First-principles data

Q: What does r2SCAN with HSE06 band edges give for As on S's site in IrS2 (Pnma) (site 4c at 0.26 0.25 0.68)?
A: The (0/-) acceptor level above the valence band is 0.05 eV and the (0/-) acceptor level below the conduction band is 1.08 eV.

Q: What does HSE06 give for the (Ca_Al–Ca_Al) defect complex in AlN?
A: The (2+/+) double donor level above the valence band is 0.08 eV, the (2+/+) double donor level below the conduction band is 5.52 eV, the (+/0) donor level above the valence band is 0.56 eV, the (+/0) donor level below the conduction band is 5.04 eV, the (0/-) acceptor level above the valence band is 1.01 eV and the (0/-) acceptor level below the conduction band is 4.59 eV.

Q: What does HSE06 give for the point defect Cl_O in orthorhombic LaInO3 (Wyck. 4c, x/a = 0.46, y/b = 0.25, z/c = 0.61)?
A: The (+/0) donor level above the valence band is 4.29 eV and the (+/0) donor level below the conduction band is 0.01 eV.

Q: What does r2SCAN with HSE06 band edges give for interstitial Li in Sc2S3 (Fddd)?
A: The (+/0) donor level above the valence band is 1.97 eV and the (+/0) donor level below the conduction band is 0.02 eV.

Q: What does HSE06 give for the point defect Li_Zn in ZnInPS (R3m, No. 160)?
A: The (0/-) acceptor level above the valence band is 0.05 eV and the (0/-) acceptor level below the conduction band is 1.64 eV.

Task: estimate the r2SCAN with HSE06 band edges result for the point defect C_As in Be2SnGeAs4 (I-4, No. 82).
Answer: (0/-) acceptor level above the valence band 0.03 eV and (0/-) acceptor level below the conduction band 1.28 eV

Task: estimate the r2SCAN+rVV10 with HSE06 band edges result for the point defect H_i in Ag2ZnSiTe4 (I-4, No. 82).
Answer: (+/-) transition level above the valence band 0.53 eV and (+/-) transition level below the conduction band 1.03 eV

Task: estimate the HSE06 result for the point defect K_Ba in Ba3Al(BO3)3 (R-3, No. 148) (remark: further charges may be stable).
Answer: (0/-) acceptor level above the valence band 0.62 eV and (0/-) acceptor level below the conduction band 5.72 eV

Task: estimate the HSE06 result for Cd vacancy in β-CdP2 (P43212) (remark: further charges may be stable).
Answer: (0/-) acceptor level above the valence band 0.50 eV, (0/-) acceptor level below the conduction band 1.64 eV, (-/2-) double acceptor level above the valence band 0.75 eV and (-/2-) double acceptor level below the conduction band 1.39 eV

Q: What does r2SCAN+rVV10 with HSE06 band edges give for the point defect Vac_Se in As2Se2S (C2/m, No. 12) (site multiplicity 4, Wyckoff letter i, coordinates 0.48, 0, 0.72) (remark: further charges may be stable)?
A: The (2+/2-) transition level above the valence band is 0.55 eV and the (2+/2-) transition level below the conduction band is 0.56 eV.

Task: estimate the DD-RSH-CAM result for the point defect Ga_Ti in Ga4TiO8 (C2/m, No. 12).
Answer: (+/0) donor level above the valence band 1.55 eV, (+/0) donor level below the conduction band 4.30 eV, (0/-) acceptor level above the valence band 2.09 eV and (0/-) acceptor level below the conduction band 3.76 eV

Task: estimate the r2SCAN with HSE06 band edges result for the point defect Vac_In in RbIn5S8 (C2/m, No. 12) (site multiplicity 4, Wyckoff letter i, coordinates 0.15, 0, 0.42) (remark: further charges may be stable).
Answer: (3+/+) transition level above the valence band 0.81 eV, (3+/+) transition level below the conduction band 1.52 eV, (+/3-) transition level above the valence band 1.44 eV and (+/3-) transition level below the conduction band 0.89 eV

Q: What does HSE06 give for the point defect In_Cd in Cu2CdGeSe4 (Pmn2_1, No. 31)?
A: The (+/0) donor level above the valence band is 0.94 eV and the (+/0) donor level below the conduction band is 0.00 eV.

Task: estimate the r2SCAN with HSE06 band edges result for the point defect Mg_Ho in Li6Ho(BO3)3 (P2_1/c, No. 14) (remark: further charges may be stable; 4f levels left out).
Answer: (0/-) acceptor level above the valence band 1.85 eV and (0/-) acceptor level below the conduction band 4.74 eV

Task: estimate the HSE06 result for N on S's site in CdGaAsS (R3m).
Answer: (0/-) acceptor level above the valence band 0.04 eV and (0/-) acceptor level below the conduction band 1.35 eV

Task: estimate the r2SCAN with HSE06 band edges result for the point defect Vac_N in Ca(N3)2 (Fddd, No. 70) (at (x, y, z) = (0.12, 0.12, 0.5), Wyckoff 16g).
Answer: (+/0) donor level above the valence band 3.49 eV, (+/0) donor level below the conduction band 1.28 eV, (0/-) acceptor level above the valence band 4.52 eV and (0/-) acceptor level below the conduction band 0.25 eV

Q: What does DD-RSH-CAM give for the point defect S_As in Ba3Si2As4 (C2/c, No. 15) (Wyckoff position 8f (0.24, 0.43, 0.25))?
A: The (+/0) donor level above the valence band is 1.41 eV and the (+/0) donor level below the conduction band is 0.02 eV.

Q: What does r2SCAN with HSE06 band edges give for the point defect N_S in Cu2CdSiTe2S2 (Fmm2, No. 42)?
A: The (0/-) acceptor level above the valence band is 0.05 eV and the (0/-) acceptor level below the conduction band is 1.12 eV.

Q: What does HSE06 give for the point defect Vac_O in Se2O5 (P2_1/c, No. 14) (at (0.21, 0.61, 0.88) on a 4e lattice site) (remark: further charges may be stable; From another starting structure this defect rearranged the whole cell, so a lower form exists, its energies are upper limits, and its levels may be wrong)?
A: The (0/2-) transition level above the valence band is 2.93 eV and the (0/2-) transition level below the conduction band is 1.74 eV.

Q: What does HSE06 give for Se vacancy in WSeS (P-3m1)?
A: The (0/-) acceptor level above the valence band is 1.15 eV and the (0/-) acceptor level below the conduction band is 0.24 eV.

Task: estimate the r2SCAN with HSE06 band edges result for the point defect Ce_Lu in BaLu2O4 (Pnma, No. 62) (Wyck. 4c, x/a = 0.07, y/b = 0.25, z/c = 0.39) (remark: further charges may be stable).
Answer: (+/0) donor level above the valence band 3.15 eV and (+/0) donor level below the conduction band 1.54 eV

Task: estimate the HSE06 result for the point defect Mg_Ho in Li3HoSb2 (P-3m1, No. 164) (remark: 4f levels left out).
Answer: (0/-) acceptor level above the valence band 0.00 eV and (0/-) acceptor level below the conduction band 0.14 eV

Q: What does r2SCAN with HSE06 band edges give for the point defect H_i in beta-SnB4O7?
A: The (+/-) transition level above the valence band is 3.29 eV and the (+/-) transition level below the conduction band is 1.50 eV.

Q: What does r2SCAN with HSE06 band edges give for the point defect H_i in SrAlF5 (P2_1/c, No. 14)?
A: The (+/-) transition level above the valence band is 6.47 eV and the (+/-) transition level below the conduction band is 3.35 eV.